Calculated properties

The (110) surface of HfZr2Ag in P4/mmm (8.9 Å film) was studied in PBEsol, where its surface energy σ equals 1.83 J m⁻².

the (001) perovskite GdVO3 surface (t_film = 7.9 Å) was studied in PET-OMat-S (machine-learned potential) (remark: not the ground state), where its surface energy σ equals 1.31 J m⁻².

the (110) tetragonal TaNbMoMn surface in P4mm, #99 (t_film = 13.2 Å) was studied in WC (remark: doubtful: it includes the strain energy of another functional's geometry), where its surface energy σ equals 2.84 J m⁻².

Within MEAM (force field), the (111) cubic Nb surface in Fd-3m, #227 (t_film = 15.4 Å) is found to have a surface energy σ of 2.15 J m⁻². Measurements on Nb (Im-3m) find a mean surface energy of 2.1 J/m² (high temperature, near melting point).

Within MACE-MPA-0 (machine-learned potential), the (100) orthorhombic TlIn4I5 surface in Immm, #71 (t_film = 7.2 Å) is found to have a surface energy σ of 0.13 J m⁻².

Within HSE06, the (110) orthorhombic HfSnS3Se surface in Imm2, #44 (t_film = 15.6 Å) is found to have a surface energy σ of 0.35 J m⁻².

Within PET-OMat-S (machine-learned potential), the (11-20) hexagonal Zr4AsN2S surface in P-6m2, #187 (t_film = 8.4 Å) is found to have a surface energy σ of 1.57 J m⁻².

the (10-10) trigonal Zn6Se5Te surface in P31m, #157 (t_film = 18.1 Å) was studied in PBEsol, where its surface energy σ equals 0.36 J m⁻².

the (010) orthorhombic Hf3Ti2C2N3 surface in Imm2, #44 (t_film = 4.5 Å) was studied in LDA (remark: doubtful: it includes the strain energy of another functional's geometry), where its surface energy σ equals 2.15 J m⁻².

The (0001) surface of Zr3NO in R-3 (10.4 Å film) was studied in SOGGA (remark: doubtful: it includes the strain energy of another functional's geometry), where its surface energy σ equals 1.87 J m⁻².

Within PET-OMat-S (machine-learned potential), the (100) tetragonal W2Al5 surface in P4/mbm, #127 (t_film = 13.7 Å) is found to have a surface energy σ of 1.91 J m⁻².

the (010) orthorhombic YAsS surface in Pnma, #62 (t_film = 7.5 Å) was studied in PET-MAD-S 1.6 (machine-learned potential), where its surface energy σ equals 0.95 J m⁻².

The (100) surface of Ru5Ir4 in I4/mmm (4.0 Å film) was studied in r2SCAN, where its surface energy σ equals 3.06 J m⁻².

Within PBEsol, the (11-20) rhombohedral ordered ZnS0.25Se0.5Te0.25 surface in R3m, #160 (t_film = 6.0 Å) is found to have a surface energy σ of 0.38 J m⁻².

Within HSE06, the (11-20) trigonal KCdBiCl6 surface in P312, #149 (t_film = 13.8 Å) is found to have a surface energy σ of 0.16 J m⁻².

The (010) surface of PbSn2Te3 in Immm (15.9 Å film) was studied in SCAN (remark: doubtful: it includes the strain energy of another functional's geometry), where its surface energy σ equals 0.22 J m⁻².

Within PET-OMAD-S (machine-learned potential), the (110) tetragonal LaSc5Al4 surface in P4/mmm, #123 (t_film = 9.5 Å) is found to have a surface energy σ of 1.21 J m⁻².

the (110) tetragonal YScCu2 surface in P4/mmm, #123 (t_film = 9.4 Å) was studied in HISS (remark: doubtful: it includes the strain energy of another functional's geometry), where its surface energy σ equals 1.18 J m⁻².

Within HSE06, the (100) tetragonal SrPtAl2Si surface in I4mm, #107 (t_film = 8.4 Å) (remark: doubtful: it includes the strain energy of another functional's geometry) is found to have a surface energy σ of 1.15 J m⁻².

Within vdW-DF-cx, the (110) cubic LaOH surface in F-43m, #216 (t_film = 11.9 Å) (remark: doubtful: it includes the strain energy of another functional's geometry) is found to have a surface energy σ of 0.93 J m⁻².

the (110) monoclinic Ni3Te2Se4 surface in C2/m, #12 (t_film = 14.4 Å) was studied in LDA (remark: doubtful: it includes the strain energy of another functional's geometry), where its surface energy σ equals 0.95 J m⁻².

Within HSE06, the (100) tetragonal MgAg2SiS4 surface in I-42m, #121 (t_film = 8.2 Å) is found to have a surface energy σ of 0.86 J m⁻².

the (10-10) trigonal Sc2Zr3N4 surface in P-3m1, #164 (t_film = 11.1 Å) was studied in r²SCAN+D3(BJ)-ATM, where its surface energy σ equals 2.85 J m⁻².

the (0001) hexagonal FePt3 surface in P63/mmc, #194 (t_film = 8.9 Å) was studied in r2SCAN, where its surface energy σ equals 1.75 J m⁻².

Within SG4, the (010) orthorhombic Cu2SiS3 surface in Fdd2, #43 (t_film = 11.0 Å) (remark: doubtful: it includes the strain energy of another functional's geometry) is found to have a surface energy σ of 0.44 J m⁻².

Within rev-vdW-DF2, the (010) surface of Pb5STe4 in C2/m (4.5 Å film) (remark: doubtful: it includes the strain energy of another functional's geometry) is found to have a surface energy σ of 0.33 J m⁻².

Within PBEsol, the (100) tetragonal Nb6WPt surface in I4/mmm, #139 (t_film = 9.2 Å) is found to have a surface energy σ of 2.51 J m⁻².

the (11-20) hexagonal HfTe surface in P-6m2, #187 (t_film = 7.4 Å) was studied in PBEsol, where its surface energy σ equals 1.22 J m⁻².

the (110) orthorhombic Cs2Pd3S4 surface in Fmmm, #69 (t_film = 10.8 Å) was studied in PBEsol, where its surface energy σ equals 0.82 J m⁻².

Within SevenNet-0 (machine-learned potential), the (100) monoclinic Sc2Cr2CSi2 surface in C2/m, #12 (t_film = 8.5 Å) is found to have a surface energy σ of 2.26 J m⁻².

Within HSEsol, the (110) tetragonal LiAlSe2 surface in I-42d, #122 (t_film = 10.3 Å) (remark: doubtful: it includes the strain energy of another functional's geometry) is found to have a surface energy σ of 0.56 J m⁻².

the (100) tetragonal CaNiSi3 surface in I4mm, #107 (t_film = 8.1 Å) was studied in HSE12s (remark: doubtful: it includes the strain energy of another functional's geometry), where its surface energy σ equals 1.01 J m⁻².